{"formula": "tetragonal HgKF", "sg": "P4/nmm, #129", "xc": "PET-MAD-S 1.6 (machine-learned potential)", "shear modulus (Hill average) [GPa]": 7.11, "Young's modulus (Hill average) [GPa]": 19.13, "elastic constant C11 [GPa]": 42.18, "elastic constant C12 [GPa]": 22.90, "elastic constant C13 [GPa]": 10.13, "elastic constant C33 [GPa]": 26.31}
{"formula": "Ba4N2ClI", "sg": "R-3m", "xc": "PET-OMat-S (machine-learned potential)", "shear modulus (Hill average) [GPa]": 18.27, "Young's modulus (Hill average) [GPa]": 47.01, "elastic constant C11 [GPa]": 61.02, "elastic constant C12 [GPa]": 24.35, "elastic constant C13 [GPa]": 22.99, "elastic constant C33 [GPa]": 68.22}
{"formula": "cubic perovskite barium metasilicate", "xc": "GGA-PBEsol", "shear modulus (Hill average) [GPa]": 135.6, "Young's modulus (Hill average) [GPa]": 332.1, "elastic constant C11 [GPa]": 289.3, "elastic constant C12 [GPa]": 156.4, "elastic constant C44 [GPa]": 217.8}
{"formula": "Ag2CS3", "sg": "P21/m", "xc": "SevenNet-0 (machine-learned potential)", "shear modulus (Hill average) [GPa]": 6.50, "Young's modulus (Hill average) [GPa]": 17.87, "highest zone-centre vibration of the computed cell [cm⁻¹]": 857.4, "Poisson's ratio (Hill average)": 0.375, "longitudinal speed of sound in a polycrystal [km/s]": 2.787, "transverse speed of sound in a polycrystal [km/s]": 1.245}
{"formula": "Zn7S3Te4", "sg": "Imm2", "xc": "PET-OMat-S (machine-learned potential)", "shear modulus (Hill average) [GPa]": 25.63, "Young's modulus (Hill average) [GPa]": 65.55, "Poisson's ratio (Hill average)": 0.279, "longitudinal speed of sound in a polycrystal [km/s]": 4.089, "transverse speed of sound in a polycrystal [km/s]": 2.264, "elastic Debye temperature [K]": 256.0}
{"formula": "Li2SOH2", "sg": "Pmn21", "xc": "MACE-MPA-0 (machine-learned potential)", "shear modulus (Hill average) [GPa]": 15.56, "Young's modulus (Hill average) [GPa]": 39.75, "highest zone-centre vibration of the computed cell [cm⁻¹]": 3651, "energy of mixing from LiOH and LiSH in the Ama2 structure [meV/atom]": 56.31, "Poisson's ratio (Hill average)": 0.277, "longitudinal speed of sound in a polycrystal [km/s]": 5.820}
{"formula": "hexagonal In2Ni3Ca", "sg": "P6/mmm, #191", "xc": "PET-OMat-S (machine-learned potential)", "shear modulus (Hill average) [GPa]": 46.41, "Young's modulus (Hill average) [GPa]": 118.5, "elastic constant C11 [GPa]": 130.8, "elastic constant C12 [GPa]": 46.95, "elastic constant C13 [GPa]": 66.19, "elastic constant C33 [GPa]": 203.5}
{"formula": "Ti6PtAl", "sg": "Pm-3", "xc": "PET-MAD-S 1.6 (machine-learned potential)", "shear modulus (Hill average) [GPa]": 40.86, "Young's modulus (Hill average) [GPa]": 110.3, "elastic constant C11 [GPa]": 195.8, "elastic constant C12 [GPa]": 85.92, "elastic constant C44 [GPa]": 33.46, "Poisson's ratio (Hill average)": 0.350}
{"formula": "monoclinic ordered YAgTe1.5Se0.5", "sg": "Cm, #8", "xc": "PET-MAD-S 1.6 (machine-learned potential)", "shear modulus (Hill average) [GPa]": 22.50, "Young's modulus (Hill average) [GPa]": 57.98, "highest zone-centre vibration of the computed cell [cm⁻¹]": 181.7, "energy of mixing from YAgSe2 and YAgTe2 in the P-421m structure [meV/atom]": 4.741, "Poisson's ratio (Hill average)": 0.289, "longitudinal speed of sound in a polycrystal [km/s]": 3.482}
{"formula": "ScPdGa", "sg": "Cmcm", "xc": "SevenNet-0 (machine-learned potential)", "shear modulus (Hill average) [GPa]": 28.46, "Young's modulus (Hill average) [GPa]": 78.78, "Poisson's ratio (Hill average)": 0.384, "longitudinal speed of sound in a polycrystal [km/s]": 4.667, "transverse speed of sound in a polycrystal [km/s]": 2.026, "elastic Debye temperature [K]": 261.7}
{"formula": "PtPd5GeSi2", "sg": "Amm2", "xc": "MACE-MPA-0 (machine-learned potential)", "shear modulus (Hill average) [GPa]": 43.58, "Young's modulus (Hill average) [GPa]": 120.5, "Poisson's ratio (Hill average)": 0.383, "longitudinal speed of sound in a polycrystal [km/s]": 4.662, "transverse speed of sound in a polycrystal [km/s]": 2.031, "elastic Debye temperature [K]": 277.2}
{"formula": "tetragonal ordered Sc0.4In0.2Al0.4N", "sg": "I4mm, #107", "xc": "PET-OMAD-S (machine-learned potential)", "shear modulus (Hill average) [GPa]": 139.9, "Young's modulus (Hill average) [GPa]": 341.3, "elastic constant C11 [GPa]": 432.3, "elastic constant C12 [GPa]": 56.67, "elastic constant C13 [GPa]": 129.5, "elastic constant C33 [GPa]": 332.2}
{"formula": "CaSrF2", "sg": "R-3m", "xc": "PET-MAD-S 1.6 (machine-learned potential)", "shear modulus (Hill average) [GPa]": 28.32, "Young's modulus (Hill average) [GPa]": 70.60, "elastic constant C11 [GPa]": 80.01, "elastic constant C12 [GPa]": 32.22, "elastic constant C13 [GPa]": 21.75, "elastic constant C33 [GPa]": 107.6}
{"formula": "SnSb2O6", "sg": "C2/c", "xc": "GGA-PBEsol", "remark": "doubtful: differences from other cells or methods may come from unequal k-meshes, smearings or other settings", "shear modulus (Hill average) [GPa]": 62.72, "Young's modulus (Hill average) [GPa]": 155.8}
{"formula": "tetragonal BiCs2OF5", "sg": "I4mm, #107", "xc": "GGA-PBEsol", "shear modulus (Hill average) [GPa]": 4.57, "Young's modulus (Hill average) [GPa]": 12.11, "elastic constant C11 [GPa]": 18.78, "elastic constant C12 [GPa]": 9.08, "elastic constant C13 [GPa]": 8.09}
{"formula": "tetragonal Zn2Cu6N", "sg": "P4/mmm, #123", "xc": "SevenNet-0 (machine-learned potential)", "shear modulus (Hill average) [GPa]": 19.09, "Young's modulus (Hill average) [GPa]": 54.13, "elastic constant C11 [GPa]": 183.6, "elastic constant C12 [GPa]": 88.03, "elastic constant C13 [GPa]": 90.61, "elastic constant C33 [GPa]": 112.6}
{"formula": "orthorhombic NiIrSr", "sg": "Imma, #74", "xc": "SevenNet-0 (machine-learned potential)", "shear modulus (Hill average) [GPa]": 28.28, "Young's modulus (Hill average) [GPa]": 77.28, "Poisson's ratio (Hill average)": 0.366, "longitudinal speed of sound in a polycrystal [km/s]": 3.620, "transverse speed of sound in a polycrystal [km/s]": 1.662, "elastic Debye temperature [K]": 211.6}
{"formula": "cubic Bi4PtPd3Y4", "sg": "P-43m, #215", "xc": "GGA-PBEsol", "shear modulus (Hill average) [GPa]": 43.01, "Young's modulus (Hill average) [GPa]": 111.4, "elastic constant C11 [GPa]": 146.3, "elastic constant C12 [GPa]": 63.03, "elastic constant C44 [GPa]": 43.94, "Poisson's ratio (Hill average)": 0.295}
{"formula": "tetragonal Pd2PtSc", "sg": "P4/mmm, #123", "xc": "MACE-MPA-0 (machine-learned potential)", "shear modulus (Hill average) [GPa]": 65.94, "Young's modulus (Hill average) [GPa]": 173.2, "elastic constant C11 [GPa]": 213.7, "elastic constant C12 [GPa]": 120.7, "elastic constant C13 [GPa]": 124.3, "elastic constant C33 [GPa]": 223.8}
{"formula": "Cd3Te2Cl2", "sg": "I213", "xc": "PET-MAD-S 1.6 (machine-learned potential)", "shear modulus (Hill average) [GPa]": 6.98, "Young's modulus (Hill average) [GPa]": 17.95, "elastic constant C11 [GPa]": 20.73, "elastic constant C12 [GPa]": 10.65, "elastic constant C44 [GPa]": 8.68, "Poisson's ratio (Hill average)": 0.286}
{"formula": "cubic ordered CsMg0.5Cd0.5Br3", "sg": "Fm-3m, #225", "xc": "PET-MAD-S 1.6 (machine-learned potential)", "shear modulus (Hill average) [GPa]": 15.54, "Young's modulus (Hill average) [GPa]": 39.17, "elastic constant C11 [GPa]": 47.69, "elastic constant C12 [GPa]": 16.98, "elastic constant C44 [GPa]": 15.67, "Poisson's ratio (Hill average)": 0.260}
{"formula": "cubic NbMo", "sg": "Fd-3m, #227", "xc": "r²SCAN", "shear modulus (Hill average) [GPa]": 70.80, "Young's modulus (Hill average) [GPa]": 192.4, "elastic constant C11 [GPa]": 388.3, "elastic constant C12 [GPa]": 147.1, "elastic constant C44 [GPa]": 48.81, "Poisson's ratio (Hill average)": 0.359}
{"formula": "cubic ordered Cd0.5Zn0.5Al2O4", "sg": "F-43m, #216", "xc": "PET-OMAD-S (machine-learned potential)", "shear modulus (Hill average) [GPa]": 82.26, "Young's modulus (Hill average) [GPa]": 215.8, "elastic constant C11 [GPa]": 259.9, "elastic constant C12 [GPa]": 156.4, "elastic constant C44 [GPa]": 112.2, "Poisson's ratio (Hill average)": 0.312}
{"formula": "rhombohedral K3TeO3F3", "sg": "R3, #146", "xc": "GGA-PBEsol", "shear modulus (Hill average) [GPa]": 16.52, "Young's modulus (Hill average) [GPa]": 42.58, "elastic constant C11 [GPa]": 64.94, "elastic constant C12 [GPa]": 29.97, "elastic constant C13 [GPa]": 23.46}